Computed values

When LaCsP2S6 (space group P21/c, no. 14) is calculated with HSE06 hybrid DFT, the computed E_gap is 3.96 eV.